r²SCAN run on Ni4V2Ge5 (Ibam) finished: longest center-to-vertex distance in the Ge coordination polyhedron = 2.652 Å
r2SCAN+rVV10 run on PbGe2Cl6 (C2/m), -1% uniaxial strain along [100] finished: longest center-to-vertex distance in the Ge coordination polyhedron = 2.371 Å
HSE06 run on HfTiGe2O8 (Imm2, No. 44) finished: longest center-to-vertex distance in the Ge coordination polyhedron = 2.005 Å
r²SCAN run on Ti4Si3Ge (P2/m, No. 10), +3% uniaxial strain along [100] finished: longest center-to-vertex distance in the Ge coordination polyhedron = 3.042 Å, average Poisson strain = -0.715 %
r²SCAN run on Y6Cu6InGe2 (C2/m), at 5 GPa finished: longest center-to-vertex distance in the Ge coordination polyhedron = 2.630 Å, volume change = -5.456 %
r²SCAN run on Ti5Ge2Si3 (P2/m), at 3 GPa finished: longest center-to-vertex distance in the Ge coordination polyhedron = 2.840 Å, volume change = -2.061 %
PBEsol run on PtGe6S2Se5 (C2/m, No. 12), at 1 GPa finished: longest center-to-vertex distance in the Ge coordination polyhedron = 2.962 Å, volume change = -2.121 %
r²SCAN run on La3Rh4Ge4 (Immm), -3% biaxial strain in the (001) plane finished: longest center-to-vertex distance in the Ge coordination polyhedron = 2.530 Å, ε⊥ (normal to the (001) plane) = 3.124 %